Calculated properties

Au3Zr(001) surface [Pmmn]
functional: r2SCAN+rVV10
surface energy: 1.67 J/m²

CaSb2Te4 [R-3m]
functional: r2SCAN's bands fitted to HSE06's (with spin-orbit coupling)
band gap of the bands used, in HSE06 with spin-orbit coupling: 0.53 eV

VHfO3 [R3c], temperature: 300
functional: Boltzmann equation in r2SCAN+U
remark: without scattering by spins
mean lattice thermal conductivity in r2SCAN+U at 300 K: 19.1 W/(m K)
lattice thermal conductivity in its worst direction at 300 K by the Boltzmann equation in r2SCAN+U: 17.67 W/(m K)
ratio of the best direction's lattice thermal conductivity to the worst's at 300 K by the Boltzmann equation in r2SCAN+U: 1.24

ZnAs2 [C2/c], (111) surface
functional: r²SCAN
ionization potential: 4.50 eV

HoCr6Ge4 [C2]
functional: r²SCAN
volume: 16.0 Å³ per atom

Be4Ac3SmO10(011) surface [P1]
functional: r²SCAN
surface energy: 1.21 J/m²

cristobalite-type BPO4
functional: r2SCAN+rVV10
density: 2.85 g/cm³
energy above competing phases: -182 meV/atom
cohesive energy: 6.06 eV/atom
measured: density 2.76 g/cm³ (high-cristobalite type, flotation)

Cu2CdGeTe2Se2 [C2]
functional: HSE06+D3
computed least direct gap: 0.95 eV
computed band gap with spin-orbit coupling: 0.82 eV
density: 6.09 g/cm³
energy above competing phases: 9 meV/atom

YPS [Pnma]
functional: HSE06
energy of formation: -1.76 eV per atom

perovskite ZrBaS3(100) surface [Pnma]
functional: r2SCAN+rVV10
ionization potential: 6.18 eV

K2BeSi4 [Pmmn]
functional: r²SCAN
density: 1.73 g/cm³
cohesive energy: 3.42 eV/atom

Be7ZnCd2Te10 [P-4m2]
functional: HSE06
computed least direct gap: 2.30 eV

In3PS4 [I-43m]
functional: r²SCAN
net moment: 0.00 μB per atom

NiFeSi4 [I41/amd]
functional: r²SCAN
net moment: 0.00 μB per atom

Si4BC4P [R3m]
functional: r2SCAN+rVV10
volume: 10.6 Å³ per atom

Bi2SnK3 [Cmcm]
functional: r2SCAN+rVV10
largest atomic moment: 0.20 μB
magnetisation: 0.00 T
size of the spin polarisation at Fermi level: 0.00 %
lead of parallel spins over the best other order: -15 meV per magnetic atom

Ta6InSn [Pm-3]
functional: r²SCAN
net moment: 0.00 μB per atom

SrGe3Si4 [R-3m]
functional: PBEsol
volume: 22.2 Å³ per atom

RbAu [Fm-3m]
functional: r2SCAN with independent particles and HSE06's gap, at 589 nm
birefringence at 589 nm, if that lies below the direct gap: 0.000
refractive index at 589 nm, if that lies below the direct gap: 2.36

MgZnIn4Ge2N8 [Pm]
functional: r2SCANh
computed band gap with spin-orbit coupling: 1.85 eV
energy above competing phases: 18 meV/atom

YScSi2O4N2 [C2/c], temperature: 300
functional: HSE06
lattice thermal conductivity in its best direction at 300 K by the Boltzmann equation in HSE06: 12.75 W/(m K)
mean lattice thermal conductivity with one isotope of each element at 300 K by the Boltzmann equation in HSE06: 9.77 W/(m K)
share of the heat-carrying phonons' scattering that is by four-phonon collisions at 300 K by the Boltzmann equation in HSE06: 3.0 %
free path beyond which half of the heat is carried at 300 K by the Boltzmann equation in HSE06: 56.3 nm
lattice thermal conductivity along a at 300 K by the Boltzmann equation in HSE06: 9.00 W/(m K)
lattice thermal conductivity along b at 300 K by the Boltzmann equation in HSE06: 7.68 W/(m K)

HgKI3 [Pna21]
functional: r2SCAN+rVV10
bulk modulus: 12 GPa

InAlO2 [Fd-3m]
functional: r²SCAN
energy of formation: -2.15 eV per atom

Mo3Hg8O13 [P2/c]
functional: r2SCAN+rVV10
remark: without LO-TO splitting
top optical phonon: 921 cm⁻¹